crystal; symmetry; case; theory; remark; smallest-magnitude principal value of the ⁶⁹Ga hyperfine tensor [MHz]; intermediate-magnitude principal value of the ⁶⁹Ga hyperfine tensor [MHz]; principal value of A(⁶⁹Ga) with the greatest magnitude [MHz]
wurtzite GaN; P63mc; Fe on Ga's site next to a vacancy of N, charge 0, spin 2, about Cs symmetry, nucleus: Ga with 4 N at 1.95 Å, 3.22 Å from the atom with the most spin; HSE06; the isotropic part lacks core polarization; 9.39; 9.99; 12.6